Calculated properties

When Cd₂GeO₆Si (R3, rhombohedral) (ε_[0001] = +0.8%, uniaxial) is calculated with LDA, the theoretical band-gap energy is 2.0 eV.

We ran SCAN on GeO₆Si₂ (C222, orthorhombic) and found that its theoretical band-gap energy is 5.1 eV.

When Lu₂O₇Zr₂ pyrochlore is calculated with PBEsol, the theoretical band-gap energy is 2.1 eV.

When cadmium mercury zinc sulfide (CdHgZnS₃) (P3m1, trigonal) (biaxially strained by +2% in the (0001) plane, cell otherwise fixed) is calculated with PBE0@PBE, the theoretical band-gap energy is 2.0 eV.

We ran HSE06 on lead tin sulfide (PbSnS₂) (Fd3̄m, cubic) (remark: doubtful: the step to a band edge, which was taken from another method's bands, may not hold here) and found that its theoretical band-gap energy is 0.0 eV. Experimentally, PbSnS2 (Pnma) has an optical gap of 1.05 eV.

When Mg5Se2Te3 (C2/m) is calculated with PBE0, the theoretical band-gap energy is 2.2 eV.

We ran HSE06 on a nanosheet of SSe₃Sn₂ and found that its theoretical band-gap energy is 1.5 eV.

We ran B3LYP on sodium gold telluride (NaAuTe) (P6₃/mmc, hexagonal) (+1% strain along [0001], no Poisson relaxation) and found that its theoretical band-gap energy is 0.6 eV.

We ran r2SCAN on indium gallium arsenide (InGaAs₂) (Cm, monoclinic) (remark: doubtful: the gap is so narrow that the bands may be crossed or inverted) and found that its theoretical band-gap energy is 0.1 eV. Experimentally, Ga0.5In0.5As (alloy) has a band gap of 0.8 eV (polycrystal, 100 K, direct, n = 5e16 to 2.5e18 cm-3, photoconductivity).

We ran HSE06@PBE on LuInGa2O6 (P-3m1) (-1% biaxial strain in the (0001) plane) and found that its theoretical band-gap energy is 3.8 eV.

When antifluorite Li₂O is calculated with GW (G0W0 from PBE), the theoretical band-gap energy is 7.4 eV. As measured, Li2O (Fm-3m) has a band gap of 8.0 eV (single crystal).

We ran r2SCAN on tungsten molybdenum silicide (W₂MoSi₆) (C222, orthorhombic) (under 16 GPa) and found that its theoretical band-gap energy is 0.0 eV.